Computed values

At the SOGGA level, the (10-10) surface of SnSiGe2 in P-3m1 (7.1 Å film, hydrogen-capped) shows a CBM depth below vacuum of 3.8 eV.
According to HISS, the (0001) surface of hexagonal cobalt (Co) in P6/mmm, hexagonal (film thickness 8.0 Å) (remark: doubtful: the cells may be in different spin or electronic states, so their differences needn't come from the stated change) has a magnetization M of 1.9 μB/atom.
According to r2SCAN meta-GGA, a Zr<sub>Zn</sub> center in wurtzite zinc selenide (substituted fraction x = 1/24) (remark: doubtful: the moment doesn't fit the electron count, so bands are partly filled on this k-mesh) has a total spin magnetic moment of the cell of 1.75 Bohr magnetons and a largest on-site spin moment of 1.002 Bohr magnetons.
At the r2SCAN meta-GGA level, a Bi<sub>S</sub> center (site 2 of 2) in monoclinic lanthanum sulfide (La<sub>2</sub>S<sub>3</sub>) in C2/m, monoclinic (Bi doping level: 16.7%) shows a total spin magnetic moment of the cell of 1 Bohr magnetons and a largest on-site spin moment of 0.561 Bohr magnetons.
According to r2SCAN meta-GGA, rhombohedral Ni<sub>2</sub>AgSn<sub>4</sub> in R-3m, rhombohedral has a formation energy per atom of -0.1 eV/atom.
At the r2SCAN meta-GGA level, Pt substituting for Co (site 6 of 7) in Ir5Rh2Co7 in P3m1 (4.76% Pt) shows an electronic DOS in a window of about ±0.4 eV centered on the Fermi energy of 0.944 states/eV per atom, an electron spin polarization in an energy window around E<sub>F</sub> of -26.37 %, a total spin magnetic moment of the cell of 47.53 Bohr magnetons and a largest on-site spin moment of 2.105 Bohr magnetons.
According to r²SCAN+SOC, As substituting for O in a sheet of GeO (6.25% As) has a work function of 5.2 eV.
According to DFT (PBEsol), a neutral Vac<sub>As</sub> center in tetragonal ScPd<sub>7</sub>As<sub>2</sub> in I4/mmm, tetragonal (30 atoms per supercell, pure elements as reference) has a formation enthalpy of 2.0 eV.
At the DFT (PBEsol) level, rhombohedral BaSrCl<sub>4</sub>(11-20) surface in R-3m, rhombohedral (film thickness 10.0 Å) shows a CBM depth below vacuum of 1.4 eV.
At the r2SCAN meta-GGA level, tetragonal BaMnIrAs<sub>2</sub>(100) surface in I-4m2, tetragonal (film thickness 5.9 Å) (remark: not the ground state) shows a specific surface energy of 0.9 J/m².
At the r2SCAN meta-GGA level, monoclinic Sc<sub>2</sub>Hf<sub>2</sub>Ir<sub>3</sub> in C2/m, monoclinic shows an electronic DOS in a window of about ±0.4 eV centered on the Fermi energy of 0.344 states/eV per atom.
According to OFR2, hexagonal La<sub>6</sub>GaSn<sub>2</sub> in P-62m, hexagonal (remark: doubtful: it includes the strain energy of another functional's geometry) has a formation energy per atom of -0.6 eV/atom.
At the rev-vdW-DF2 level, a neutral Pb<sub>Te</sub> center (next to 3 Pb and 3 Sn) in rhombohedral Pb<sub>2</sub>CdSnTe<sub>4</sub> in R3m, rhombohedral (32 atoms per supercell, pure elements as reference) shows a formation enthalpy of 1.8 eV.
At the r²SCAN+SOC level, rhombohedral Ta<sub>3</sub>Mo<sub>4</sub> in R-3m, rhombohedral (remark: doubtful: it includes the strain energy of another functional's geometry) shows a formation energy per atom of -0.2 eV/atom.
At the HISS level, tetragonal BaLaFeO<sub>4</sub>(100) surface in I4mm, tetragonal (film thickness 3.8 Å) (remark: doubtful: this k-mesh is coarse for a metal) shows a VBM depth below vacuum of 6.0 eV.
According to optB86b-vdW, a neutral Vac<sub>Ni</sub> center (4-fold site) in tetragonal AgNi<sub>5</sub>Te<sub>8</sub> in I-4m2, tetragonal (28 atoms per supercell, pure elements as reference) (remark: doubtful: it includes the strain energy of another functional's geometry) has a formation enthalpy of 0.3 eV.